DFT results

* TiAg₂ (space group Cmmm): PET-OMat-S (machine-learned potential) Hill shear modulus 27.38 GPa, Young's modulus (Voigt–Reuss–Hill average) 74.91 GPa, Poisson's ratio (Voigt–Reuss–Hill average) 0.368, polycrystalline longitudinal sound velocity 3.982 km s⁻¹, polycrystalline transverse sound velocity 1.821 km s⁻¹, Debye temperature from elastic wave velocities 234.6 K